DFT results

r²SCAN predicts that the Sc-Ni-In compound Sc2Ni2In [P4/mbm] (remark: doubtful) has a density of states within about 0.2 eV of the Fermi energy of 0.552 states/eV per atom.